When the etch step (*O)SiF3 + CF2(g) → SiF3-CF2-*O (CF2 inserting into the Si-O back bond; once the site has reacted with 2 HF) on α-cristobalite SiO2 cut along the (101) plane and hydroxylated to 4.9 Q³ Si–OH groups per nm² (1.63 nm² cell) is calculated with r2SCAN+rVV10, the calculated gap of the thin slab with its surface states (before the step) is 6.63 eV, the calculated gap of the thin slab with its surface states (at the transition state) is 6.15 eV and the calculated gap of the thin slab with its surface states (with the products adsorbed) is 6.61 eV.

We ran HSE06-D3(BJ)//r2SCAN+rVV10 on the reaction N-H* + AlMe3 → N-AlMe2* + CH4 (first ligand exchange) on Si(100)-(2×1), with one NH2 and one H on each dimer, and every NH2 on the same side of the row (1.18 nm² cell) (remark: its k-points omit Γ, so the gap may be too wide) and found that its calculated gap of the thin slab with its surface states (before the step) is 1.96 eV, its highest occupied level of the slab (before the step, relative to vacuum) is -4.82 eV, its lowest unoccupied level of the slab (before the step, relative to vacuum) is -2.85 eV, its calculated gap of the thin slab with its surface states (at the transition state) is 1.99 eV, its calculated gap of the thin slab with its surface states (after the step, with any gaseous product gone) is 1.96 eV and its highest occupied level of the slab (after the step, with any gaseous product gone, relative to vacuum) is -4.56 eV.